Simulation summary

| Formula | Symmetry | System | Method | Remark | Result |
|---|---|---|---|---|---|
| AlPS<sub>2</sub>Se<sub>2</sub> | P222 | - | r²SCAN | - | calculated largest energy gap near the Fermi level 1.843 eV; calculated HOMO-LUMO gap 1.843 eV |
| YSc<sub>2</sub>GaN<sub>4</sub> | R3m | - | vdW-DF | - | calculated largest energy gap near the Fermi level 0.425 eV; calculated HOMO-LUMO gap 0.425 eV |
| Fr<sub>2</sub>Pd<sub>3</sub>Te<sub>4</sub> | Fmmm | Cs on the Fr site, sublattice concentration 1/8 | GGA-PBEsol | - | calculated largest energy gap near the Fermi level 0.619 eV; calculated HOMO-LUMO gap 0.619 eV |
| Ga<sub>4</sub>BAs<sub>3</sub>Sb<sub>2</sub> | Cm | neutral Sb antisite on the As site (site 1 of 3), simulation box of 30 atoms | revM11 | - | calculated largest energy gap near the Fermi level 4.909 eV; calculated HOMO-LUMO gap 4.909 eV |
| In<sub>3</sub>Ga<sub>2</sub>AlAs<sub>6</sub> | Pmm2 | Zn on the Ga site, sublattice concentration 1/4 | mTASK | - | calculated largest energy gap near the Fermi level 1.198 eV; calculated HOMO-LUMO gap 0.000 eV |
| Cs<sub>2</sub>GeBr<sub>6</sub> | Fm-3m | - | PBEsol+D3(BJ) | - | calculated largest energy gap near the Fermi level 2.837 eV; calculated HOMO-LUMO gap 0.838 eV |
| CdHgS<sub>2</sub> | Pmc2<sub>1</sub> | - | r²SCAN | - | calculated largest energy gap near the Fermi level 0.696 eV; calculated HOMO-LUMO gap 0.696 eV |
| MgZn<sub>4</sub>S<sub>4</sub>Te | R3m | Sb on the S site (site 3 of 4), sublattice concentration 1/16 | HSE | doubtful: the run may have ended in a false, metastable or unconverged electronic or spin state | calculated largest energy gap near the Fermi level 1.375 eV; total spin moment m<sub>s</sub> of the cell 0.000 μ_B; highest spin moment of any atom 0.135 μ_B |
| In<sub>4</sub>Al<sub>3</sub>P<sub>7</sub> | R3m | C on the P site (site 4 of 7), sublattice concentration 1/21 | r²SCAN | - | calculated largest energy gap near the Fermi level 1.260 eV; calculated HOMO-LUMO gap 0.000 eV |
| Y<sub>2</sub>Sc<sub>4</sub>AlN<sub>7</sub> | R-3m | - | HSE | - | calculated largest energy gap near the Fermi level 1.020 eV; calculated HOMO-LUMO gap 1.020 eV |
| Ga<sub>3</sub>Al<sub>5</sub>P<sub>8</sub> | R3m | neutral Al antisite on the P site (site 7 of 8), simulation box of 48 atoms | r²SCAN | - | calculated largest energy gap near the Fermi level 0.692 eV; calculated HOMO-LUMO gap 0.000 eV |
| Cs2Hg3I8 | Cm | neutral I vacancy (site 2 of 5), 26-atom cell | HSE | - | calculated largest energy gap near the Fermi level 1.120 eV; calculated HOMO-LUMO gap 0.957 eV; total spin moment m<sub>s</sub> of the cell 1 μ_B; highest spin moment of any atom 0.287 μ_B |